{"formula": "Ag₃Co₅", "sg": "P1, triclinic", "case": "point defect Mg_{Ag} (next to 6 Ag and 6 Co), substituted fraction x = 1/12", "xc": "DFT-PBEsol", "density of states within about 0.4 eV of the Fermi energy [states/eV per atom]": 1.086, "spin polarization near the Fermi level [%]": -70.42, "total magnetic moment per cell [Bohr magnetons]": 33.09, "maximum local spin moment [Bohr magnetons]": 1.754}